DFT results

compound	case	theory	remark	absolute difference in E_vac between the top and bottom surfaces [eV]
slab model of the cubic HfO₂ (111) surface (Fm-3m, free-standing, 5 cation layers)	44 Å² surface cell, 1 HF added to each of the top and bottom faces	r2SCAN+rVV10	not checked against measurements; the film left that phase as it relaxed, and what it became depends on the search; sensitive to the arrangement of H	0.00
a free-standing (110) film of 10 cation layers cut from zinc blende (F-43m) ZnO	indexed on a 4.5 × 4.5 × 4.5 Å cell, 2×2 cell, with 3 HF taken up on each face per 58 Å² cell	LDA on r2SCAN+rVV10 geometries	not checked against measurements; sensitive to the arrangement of H	0.00